Computed values

| Compound | Symmetry | Method | Result |
|---|---|---|---|
| AlCdRhIr | F-43m | PET-OMat-S (machine-learned potential) | G_VRH 63.65 GPa; modulus of elasticity (Hill average) 171.0 GPa; C11 255.0 GPa; C12 144.7 GPa; C44 70.01 GPa; ν (Hill average) 0.343 |
| Tl2SnHg2Te4 | C2/m | PBEsol | G_VRH 11.48 GPa; modulus of elasticity (Hill average) 30.11 GPa; ν (Hill average) 0.311; polycrystalline longitudinal sound velocity 2.229 km/s; transverse wave speed cT in a polycrystalline solid 1.167 km/s; elastic-constant Debye temperature TD 123.1 K |